Relaxed structures from a DFT study of CoCp2 adsorbed on fluorinated anatase TiO2(101), with 5.2 terminal F and 5.2 bridging F per nm²

They can include metastable forms and reference structures, such as a clean host or a free molecule. Learned potentials proposed many of the starting structures, and made any amorphous part.

A slab (C10CoF24H10O84Ti48, net moment 1 μB), relaxed in r2SCAN+rVV10 with the first 42 atoms held:
177
Lattice="11.3252 0 0 0 10.2475 0 0 0 36" pbc="T T F"
F 3.767 3.546 5.002
F 7.538 3.544 5.002
F 11.314 3.545 5
F 1.879 8.669 5.002
F 5.65 8.667 5.001
F 9.429 8.669 5.001
F 3.764 1.224 6.089
F 7.542 1.224 6.09
F 11.317 1.224 6.089
F 1.877 6.347 6.089
F 5.652 6.347 6.089
F 9.429 6.348 6.089
Ti 3.766 3.128 6.697
Ti 7.542 3.128 6.697
Ti 11.317 3.127 6.695
Ti 1.878 8.25 6.697
Ti 5.652 8.25 6.696
Ti 9.428 8.251 6.696
O 1.878 3.411 6.979
O 5.653 3.412 6.982
O 9.428 3.411 6.98
O 3.765 8.535 6.982
O 7.541 8.535 6.98
O 11.316 8.536 6.98
O 3.765 4.921 7.495
O 7.541 4.921 7.494
O 11.316 4.92 7.494
O 1.878 10.044 7.495
O 5.653 10.044 7.493
O 9.428 10.045 7.494
Ti 3.766 0.142 7.724
Ti 7.541 0.141 7.724
Ti 11.317 0.142 7.724
Ti 1.879 5.265 7.725
Ti 5.654 5.265 7.725
Ti 9.43 5.266 7.725
O 3.767 1.957 8.402
O 7.542 1.957 8.403
O 11.316 1.958 8.403
O 1.879 7.081 8.402
O 5.655 7.081 8.403
O 9.43 7.081 8.403
O 1.877 4.923 9.573
O 5.653 4.923 9.571
O 9.429 4.923 9.573
O 3.765 10.047 9.572
O 7.541 10.047 9.572
O 11.316 10.047 9.573
Ti 3.764 1.678 10.266
Ti 7.543 1.678 10.266
Ti 11.316 1.676 10.266
Ti 1.877 6.801 10.266
Ti 5.653 6.805 10.265
Ti 9.43 6.801 10.266
O 1.878 2.024 10.463
O 5.653 2.024 10.462
O 9.429 2.024 10.464
O 3.765 7.149 10.462
O 7.542 7.149 10.463
O 11.316 7.149 10.463
O 3.765 3.505 11.043
O 7.542 3.505 11.043
O 11.316 3.504 11.045
O 1.878 8.629 11.045
O 5.653 8.63 11.043
O 9.429 8.629 11.045
Ti 1.877 3.858 11.213
Ti 5.653 3.856 11.204
Ti 9.43 3.858 11.213
Ti 3.765 8.982 11.21
Ti 7.542 8.982 11.21
Ti 11.316 8.983 11.216
O 3.764 0.591 11.912
O 7.543 0.59 11.912
O 11.316 0.59 11.915
O 1.876 5.714 11.912
O 5.653 5.716 11.908
O 9.431 5.713 11.913
O 1.877 3.554 13.112
O 5.653 3.555 13.103
O 9.429 3.554 13.112
O 3.766 8.677 13.108
O 7.54 8.677 13.108
O 11.316 8.678 13.115
Ti 3.761 0.289 13.774
Ti 7.544 0.289 13.774
Ti 11.315 0.285 13.777
Ti 1.876 5.412 13.774
Ti 5.653 5.422 13.765
Ti 9.43 5.412 13.774
O 1.876 0.645 13.976
O 5.653 0.644 13.971
O 9.43 0.645 13.976
O 3.764 5.771 13.968
O 7.541 5.771 13.968
O 11.315 5.767 13.977
O 3.763 2.118 14.57
O 7.542 2.118 14.57
O 11.315 2.119 14.571
O 1.876 7.242 14.57
O 5.653 7.243 14.571
O 9.429 7.242 14.57
Ti 1.875 2.468 14.734
Ti 5.653 2.466 14.709
Ti 9.431 2.468 14.735
Ti 3.763 7.592 14.725
Ti 7.543 7.591 14.725
Ti 11.315 7.591 14.74
O 1.878 4.353 15.446
O 5.652 4.357 15.427
O 9.427 4.353 15.446
O 3.756 9.473 15.44
O 7.549 9.473 15.44
O 11.315 9.475 15.452
O 1.864 2.197 16.645
O 5.652 2.202 16.621
O 9.441 2.197 16.645
O 3.755 7.317 16.634
O 7.55 7.316 16.634
O 11.315 7.317 16.645
Ti 5.652 4.055 17.236
Ti 1.873 4.034 17.261
Ti 9.431 4.034 17.262
Ti 11.314 9.141 17.268
Ti 3.754 9.155 17.257
Ti 7.551 9.155 17.256
O 3.764 4.382 17.515
O 7.54 4.382 17.515
O 11.315 4.375 17.53
O 1.872 9.5 17.527
O 5.652 9.496 17.494
O 9.432 9.499 17.528
O 3.763 0.76 18.028
O 7.541 0.76 18.025
O 5.652 5.89 18.026
O 11.314 0.753 18.098
O 1.878 5.881 18.073
O 9.426 5.881 18.074
Ti 5.653 1.042 18.225
Ti 1.873 1.051 18.304
Ti 9.431 1.052 18.306
Ti 3.763 6.182 18.285
Ti 7.542 6.182 18.286
Ti 11.315 6.169 18.332
F 1.907 2.959 18.943
F 5.65 2.964 18.91
F 9.396 2.959 18.944
F 3.772 8.078 18.934
F 7.532 8.077 18.934
F 11.315 8.065 18.949
F 1.95 0.668 20.041
F 5.656 0.669 19.986
F 9.348 0.67 20.042
F 3.812 5.761 20.026
F 7.492 5.761 20.027
F 11.316 5.748 20.05
H 4.028 3.193 20.459
H 7.214 3.212 20.489
C 3.977 3.046 21.524
C 7.245 3.073 21.556
H 4.041 0.831 21.723
H 7.221 0.859 21.767
C 3.986 1.796 22.202
C 7.247 1.826 22.242
H 3.996 5.137 22.274
H 7.166 5.168 22.291
C 3.966 4.083 22.499
C 7.213 4.116 22.524
Co 5.6 2.907 22.751
C 3.98 2.058 23.603
C 7.218 2.097 23.641
C 3.969 3.474 23.788
C 7.197 3.514 23.817
H 4.022 1.316 24.386
H 7.175 1.36 24.428
H 4 3.99 24.735
H 7.135 4.036 24.76

A slab (C10CoF24H10O84Ti48, net moment 1 μB), relaxed in r2SCAN+rVV10 with the first 42 atoms held:
177
Lattice="11.3252 0 0 0 10.2475 0 0 0 36" pbc="T T F"
F 3.767 3.546 5.002
F 7.538 3.544 5.002
F 11.314 3.545 5
F 1.879 8.669 5.002
F 5.65 8.667 5.001
F 9.429 8.669 5.001
F 3.764 1.224 6.089
F 7.542 1.224 6.09
F 11.317 1.224 6.089
F 1.877 6.347 6.089
F 5.652 6.347 6.089
F 9.429 6.348 6.089
Ti 3.766 3.128 6.697
Ti 7.542 3.128 6.697
Ti 11.317 3.127 6.695
Ti 1.878 8.25 6.697
Ti 5.652 8.25 6.696
Ti 9.428 8.251 6.696
O 1.878 3.411 6.979
O 5.653 3.412 6.982
O 9.428 3.411 6.98
O 3.765 8.535 6.982
O 7.541 8.535 6.98
O 11.316 8.536 6.98
O 3.765 4.921 7.495
O 7.541 4.921 7.494
O 11.316 4.92 7.494
O 1.878 10.044 7.495
O 5.653 10.044 7.493
O 9.428 10.045 7.494
Ti 3.766 0.142 7.724
Ti 7.541 0.141 7.724
Ti 11.317 0.142 7.724
Ti 1.879 5.265 7.725
Ti 5.654 5.265 7.725
Ti 9.43 5.266 7.725
O 3.767 1.957 8.402
O 7.542 1.957 8.403
O 11.316 1.958 8.403
O 1.879 7.081 8.402
O 5.655 7.081 8.403
O 9.43 7.081 8.403
O 1.878 4.923 9.573
O 5.654 4.924 9.571
O 9.43 4.923 9.573
O 3.766 10.047 9.572
O 7.542 10.047 9.572
O 11.317 10.047 9.573
Ti 3.765 1.678 10.266
Ti 7.544 1.678 10.265
Ti 11.317 1.676 10.266
Ti 1.879 6.801 10.266
Ti 5.655 6.805 10.265
Ti 9.431 6.801 10.266
O 1.879 2.024 10.463
O 5.655 2.024 10.462
O 9.431 2.024 10.464
O 3.767 7.149 10.462
O 7.543 7.149 10.463
O 11.318 7.149 10.463
O 3.766 3.505 11.043
O 7.543 3.505 11.043
O 11.317 3.504 11.045
O 1.879 8.629 11.045
O 5.655 8.63 11.043
O 9.431 8.629 11.046
Ti 1.879 3.858 11.213
Ti 5.655 3.857 11.204
Ti 9.431 3.858 11.213
Ti 3.766 8.982 11.21
Ti 7.543 8.982 11.21
Ti 11.317 8.983 11.216
O 3.766 0.591 11.912
O 7.545 0.591 11.912
O 11.318 0.59 11.915
O 1.878 5.714 11.912
O 5.655 5.716 11.908
O 9.433 5.714 11.913
O 1.88 3.554 13.113
O 5.655 3.555 13.103
O 9.431 3.554 13.112
O 3.768 8.678 13.108
O 7.543 8.678 13.108
O 11.318 8.678 13.115
Ti 3.765 0.289 13.774
Ti 7.548 0.29 13.774
Ti 11.319 0.285 13.777
Ti 1.879 5.412 13.774
Ti 5.656 5.422 13.765
Ti 9.434 5.412 13.774
O 1.88 0.645 13.976
O 5.656 0.644 13.971
O 9.433 0.645 13.976
O 3.768 5.771 13.968
O 7.545 5.771 13.968
O 11.319 5.768 13.977
O 3.767 2.118 14.57
O 7.546 2.118 14.57
O 11.319 2.12 14.571
O 1.88 7.242 14.57
O 5.656 7.243 14.571
O 9.433 7.242 14.57
Ti 1.879 2.469 14.735
Ti 5.656 2.467 14.709
Ti 9.434 2.468 14.734
Ti 3.766 7.592 14.725
Ti 7.546 7.592 14.724
Ti 11.319 7.591 14.74
O 1.883 4.353 15.446
O 5.657 4.357 15.427
O 9.431 4.353 15.446
O 3.76 9.473 15.44
O 7.553 9.474 15.44
O 11.32 9.476 15.452
O 1.869 2.198 16.645
O 5.656 2.203 16.621
O 9.446 2.198 16.645
O 3.759 7.317 16.634
O 7.554 7.318 16.634
O 11.32 7.317 16.645
Ti 5.657 4.056 17.236
Ti 1.878 4.035 17.262
Ti 9.437 4.035 17.261
Ti 11.321 9.142 17.268
Ti 3.759 9.156 17.257
Ti 7.556 9.155 17.256
O 3.77 4.382 17.516
O 7.545 4.383 17.514
O 11.32 4.375 17.531
O 1.878 9.499 17.529
O 5.658 9.497 17.494
O 9.438 9.5 17.527
O 3.768 0.76 18.026
O 7.547 0.761 18.028
O 5.657 5.891 18.026
O 11.321 0.754 18.097
O 1.883 5.882 18.074
O 9.431 5.882 18.072
Ti 5.659 1.042 18.226
Ti 1.88 1.052 18.307
Ti 9.438 1.051 18.303
Ti 3.768 6.182 18.286
Ti 7.547 6.183 18.285
Ti 11.32 6.17 18.332
F 1.914 2.959 18.945
F 5.662 2.965 18.91
F 9.402 2.959 18.943
F 3.779 8.078 18.934
F 7.538 8.078 18.934
F 11.319 8.066 18.949
F 1.96 0.67 20.043
F 5.656 0.67 19.986
F 9.36 0.669 20.04
F 3.817 5.761 20.027
F 7.499 5.762 20.026
F 11.318 5.749 20.05
H 4.103 3.233 20.49
H 7.291 3.188 20.459
C 7.341 3.044 21.525
C 4.071 3.087 21.556
H 7.272 0.83 21.73
H 4.092 0.872 21.752
C 4.067 1.836 22.233
C 7.329 1.795 22.206
H 7.325 5.137 22.269
H 4.154 5.177 22.306
C 4.105 4.123 22.531
C 7.353 4.083 22.497
Co 5.716 2.91 22.751
C 4.096 2.097 23.634
C 7.334 2.061 23.607
C 4.12 3.513 23.82
C 7.348 3.477 23.788
H 7.29 1.322 24.391
H 4.138 1.354 24.416
H 7.317 3.997 24.733
H 4.182 4.027 24.767

A slab (C10CoF24H10O84Ti48, net moment 1 μB), relaxed in r2SCAN+rVV10 with the first 42 atoms held:
177
Lattice="11.3252 0 0 0 10.2475 0 0 0 36" pbc="T T F"
F 3.767 3.546 5.002
F 7.538 3.544 5.002
F 11.314 3.545 5
F 1.879 8.669 5.002
F 5.65 8.667 5.001
F 9.429 8.669 5.001
F 3.764 1.224 6.089
F 7.542 1.224 6.09
F 11.317 1.224 6.089
F 1.877 6.347 6.089
F 5.652 6.347 6.089
F 9.429 6.348 6.089
Ti 3.766 3.128 6.697
Ti 7.542 3.128 6.697
Ti 11.317 3.127 6.695
Ti 1.878 8.25 6.697
Ti 5.652 8.25 6.696
Ti 9.428 8.251 6.696
O 1.878 3.411 6.979
O 5.653 3.412 6.982
O 9.428 3.411 6.98
O 3.765 8.535 6.982
O 7.541 8.535 6.98
O 11.316 8.536 6.98
O 3.765 4.921 7.495
O 7.541 4.921 7.494
O 11.316 4.92 7.494
O 1.878 10.044 7.495
O 5.653 10.044 7.493
O 9.428 10.045 7.494
Ti 3.766 0.142 7.724
Ti 7.541 0.141 7.724
Ti 11.317 0.142 7.724
Ti 1.879 5.265 7.725
Ti 5.654 5.265 7.725
Ti 9.43 5.266 7.725
O 3.767 1.957 8.402
O 7.542 1.957 8.403
O 11.316 1.958 8.403
O 1.879 7.081 8.402
O 5.655 7.081 8.403
O 9.43 7.081 8.403
O 1.878 4.924 9.573
O 5.654 4.924 9.572
O 9.43 4.924 9.573
O 3.767 10.048 9.572
O 7.542 10.047 9.573
O 11.317 10.048 9.573
Ti 3.765 1.679 10.266
Ti 7.544 1.679 10.265
Ti 11.318 1.677 10.266
Ti 1.879 6.803 10.265
Ti 5.655 6.806 10.265
Ti 9.431 6.803 10.266
O 1.879 2.026 10.463
O 5.655 2.025 10.462
O 9.43 2.025 10.464
O 3.767 7.151 10.462
O 7.543 7.151 10.463
O 11.318 7.151 10.463
O 3.767 3.506 11.043
O 7.543 3.506 11.043
O 11.317 3.506 11.045
O 1.879 8.63 11.045
O 5.655 8.631 11.044
O 9.431 8.63 11.046
Ti 1.879 3.859 11.214
Ti 5.655 3.857 11.205
Ti 9.431 3.859 11.212
Ti 3.767 8.984 11.21
Ti 7.544 8.984 11.21
Ti 11.318 8.984 11.216
O 3.766 0.593 11.912
O 7.545 0.592 11.913
O 11.319 0.591 11.914
O 1.879 5.715 11.912
O 5.657 5.717 11.908
O 9.433 5.716 11.912
O 1.88 3.557 13.112
O 5.655 3.557 13.104
O 9.431 3.557 13.112
O 3.768 8.681 13.108
O 7.544 8.68 13.111
O 11.318 8.681 13.114
Ti 3.765 0.292 13.773
Ti 7.547 0.293 13.774
Ti 11.32 0.288 13.777
Ti 1.881 5.415 13.773
Ti 5.657 5.424 13.765
Ti 9.434 5.417 13.773
O 1.88 0.649 13.976
O 5.656 0.648 13.971
O 9.433 0.647 13.977
O 3.769 5.774 13.967
O 7.545 5.776 13.969
O 11.319 5.771 13.975
O 3.767 2.121 14.572
O 7.545 2.121 14.568
O 11.319 2.122 14.57
O 1.881 7.245 14.569
O 5.657 7.246 14.571
O 9.433 7.245 14.572
Ti 1.879 2.473 14.736
Ti 5.656 2.469 14.713
Ti 9.434 2.471 14.731
Ti 3.767 7.595 14.725
Ti 7.546 7.597 14.726
Ti 11.32 7.593 14.739
O 1.885 4.358 15.445
O 5.66 4.359 15.428
O 9.433 4.357 15.444
O 3.764 9.476 15.439
O 7.548 9.48 15.443
O -0.001 9.478 15.45
O 1.869 2.205 16.643
O 5.659 2.205 16.627
O 9.438 2.201 16.642
O 3.76 7.321 16.633
O 7.554 7.325 16.638
O 11.322 7.32 16.644
Ti 5.659 4.061 17.237
Ti 1.881 4.038 17.261
Ti 9.439 4.041 17.258
Ti 0.001 9.146 17.266
Ti 3.759 9.16 17.257
Ti 7.553 9.163 17.26
O 3.772 4.387 17.514
O 7.548 4.386 17.518
O 11.322 4.383 17.524
O 1.88 9.5 17.531
O 5.658 9.504 17.504
O 9.438 9.508 17.519
O 3.767 0.767 18.017
O 5.66 5.895 18.025
O 0.001 0.758 18.084
O 7.544 0.762 18.054
O 1.884 5.886 18.076
O 9.431 5.886 18.072
Ti 5.655 1.05 18.238
Ti 1.884 1.059 18.311
Ti 9.447 1.052 18.296
Ti 3.768 6.187 18.285
Ti 7.547 6.188 18.285
Ti 11.321 6.174 18.33
F 1.914 2.964 18.943
F 5.672 2.976 18.913
F 9.43 2.963 18.938
F 3.783 8.082 18.932
F 7.543 8.083 18.938
F 11.315 8.07 18.947
F 1.955 0.675 20.043
F 5.611 0.702 20.003
F 9.396 0.666 20.034
F 3.822 5.773 20.024
F 7.49 5.766 20.028
F 11.308 5.751 20.048
H 7.48 3.132 20.36
H 4.351 3.308 20.614
C 7.614 2.967 21.415
H 7.276 0.779 21.627
C 4.395 3.288 21.69
H 4.177 1.121 22.143
C 7.503 1.722 22.095
H 7.939 5.036 22.157
H 4.792 5.418 22.176
C 7.852 3.985 22.381
C 4.307 2.128 22.509
C 4.638 4.411 22.529
Co 6.106 3.031 22.771
C 7.666 1.969 23.488
C 7.881 3.37 23.667
C 4.489 2.535 23.865
C 4.696 3.948 23.877
H 7.595 1.233 24.274
H 8.001 3.877 24.612
H 4.514 1.885 24.726
H 4.908 4.554 24.745

A slab (C10CoF24H10O84Ti48, net moment 1 μB), relaxed in r2SCAN+rVV10 with the first 42 atoms held:
177
Lattice="11.3252 0 0 0 10.2475 0 0 0 36" pbc="T T F"
F 3.767 3.546 5.002
F 7.538 3.544 5.002
F 11.314 3.545 5
F 1.879 8.669 5.002
F 5.65 8.667 5.001
F 9.429 8.669 5.001
F 3.764 1.224 6.089
F 7.542 1.224 6.09
F 11.317 1.224 6.089
F 1.877 6.347 6.089
F 5.652 6.347 6.089
F 9.429 6.348 6.089
Ti 3.766 3.128 6.697
Ti 7.542 3.128 6.697
Ti 11.317 3.127 6.695
Ti 1.878 8.25 6.697
Ti 5.652 8.25 6.696
Ti 9.428 8.251 6.696
O 1.878 3.411 6.979
O 5.653 3.412 6.982
O 9.428 3.411 6.98
O 3.765 8.535 6.982
O 7.541 8.535 6.98
O 11.316 8.536 6.98
O 3.765 4.921 7.495
O 7.541 4.921 7.494
O 11.316 4.92 7.494
O 1.878 10.044 7.495
O 5.653 10.044 7.493
O 9.428 10.045 7.494
Ti 3.766 0.142 7.724
Ti 7.541 0.141 7.724
Ti 11.317 0.142 7.724
Ti 1.879 5.265 7.725
Ti 5.654 5.265 7.725
Ti 9.43 5.266 7.725
O 3.767 1.957 8.402
O 7.542 1.957 8.403
O 11.316 1.958 8.403
O 1.879 7.081 8.402
O 5.655 7.081 8.403
O 9.43 7.081 8.403
O 1.878 4.924 9.572
O 5.653 4.924 9.572
O 9.429 4.924 9.572
O 3.767 10.047 9.573
O 7.54 10.046 9.573
O 11.316 10.047 9.573
Ti 3.766 1.677 10.266
Ti 7.541 1.677 10.265
Ti 11.317 1.677 10.266
Ti 1.879 6.802 10.266
Ti 5.654 6.804 10.266
Ti 9.429 6.804 10.266
O 1.879 2.024 10.462
O 5.654 2.024 10.463
O 9.429 2.024 10.463
O 3.766 7.15 10.462
O 11.316 7.149 10.463
O 7.542 7.15 10.463
O 3.766 3.505 11.043
O 7.541 3.505 11.043
O 11.316 3.505 11.043
O 1.879 8.629 11.045
O 5.654 8.629 11.046
O 9.429 8.63 11.045
Ti 1.879 3.858 11.211
Ti 5.654 3.858 11.207
Ti 9.429 3.858 11.207
Ti 3.766 8.983 11.214
Ti 7.541 8.982 11.213
Ti 11.317 8.983 11.214
O 3.765 0.591 11.914
O 7.541 0.59 11.913
O 11.318 0.591 11.914
O 1.879 5.714 11.91
O 5.655 5.715 11.91
O 9.428 5.715 11.91
O 1.879 3.555 13.109
O 5.653 3.556 13.107
O 9.43 3.556 13.107
O 3.768 8.678 13.111
O 7.541 8.678 13.114
O 11.315 8.678 13.111
Ti 3.765 0.287 13.775
Ti 7.542 0.289 13.774
Ti 11.319 0.287 13.775
Ti 1.879 5.414 13.772
Ti 5.654 5.419 13.77
Ti 9.429 5.419 13.77
O 1.879 0.646 13.975
O 5.653 0.644 13.975
O 9.43 0.644 13.974
O 3.767 5.77 13.97
O 7.541 5.776 13.971
O 11.315 5.769 13.97
O 3.767 2.119 14.572
O 7.541 2.12 14.562
O 11.316 2.119 14.572
O 1.879 7.242 14.566
O 5.654 7.243 14.576
O 9.428 7.243 14.576
Ti 1.879 2.47 14.73
Ti 5.654 2.47 14.717
Ti 9.429 2.469 14.716
Ti 3.765 7.589 14.735
Ti 7.541 7.594 14.735
Ti 11.318 7.589 14.735
O 1.879 4.357 15.44
O 5.66 4.355 15.437
O 9.422 4.354 15.437
O 3.761 9.471 15.444
O 7.541 9.481 15.449
O 11.321 9.471 15.444
O 1.879 2.206 16.636
O 5.664 2.199 16.633
O 9.419 2.199 16.632
O 0 7.312 16.638
O 3.758 7.313 16.638
O 7.541 7.327 16.648
Ti 1.878 4.037 17.257
Ti 5.649 4.054 17.251
Ti 9.432 4.054 17.251
Ti 0.003 9.14 17.258
Ti 3.754 9.14 17.259
Ti 7.541 9.157 17.263
O 3.763 4.391 17.506
O 7.541 4.373 17.539
O 11.318 4.391 17.506
O 1.879 9.483 17.531
O 5.651 9.503 17.511
O 9.431 9.503 17.511
O 0.003 0.757 18.026
O 3.755 0.757 18.028
O 9.425 5.887 18.049
O 7.541 0.758 18.093
O 1.878 5.884 18.091
O 5.657 5.887 18.05
Ti 5.633 1.053 18.246
Ti 9.449 1.052 18.244
Ti 1.878 1.056 18.301
Ti 3.763 6.171 18.323
Ti 7.541 6.178 18.309
Ti 11.318 6.171 18.323
F 1.877 2.956 18.933
F 5.609 2.97 18.92
F 9.473 2.97 18.919
F 3.783 8.067 18.945
F 11.299 8.067 18.945
F 7.541 8.087 18.954
F 1.877 0.66 20.03
F 5.599 0.704 20.011
F 9.487 0.705 20.01
F 3.806 5.735 20.042
F 11.275 5.735 20.042
F 7.542 5.766 20.043
H 7.53 2.664 20.13
H 7.54 9.896 20.954
C 7.537 3 21.149
H 5.368 3.097 21.631
H 9.713 3.094 21.599
C 8.697 3.227 21.938
C 6.39 3.228 21.954
C 7.545 10.127 22.006
H 9.717 0.07 22.443
H 5.377 0.068 22.463
C 6.396 0.104 22.815
C 8.701 0.104 22.805
Co 7.548 1.769 22.762
C 8.266 3.594 23.246
C 6.838 3.595 23.256
C 6.84 0.461 24.123
C 8.269 0.462 24.116
H 6.21 3.798 24.109
H 8.907 3.797 24.091
H 8.906 0.734 24.943
H 6.21 0.733 24.955
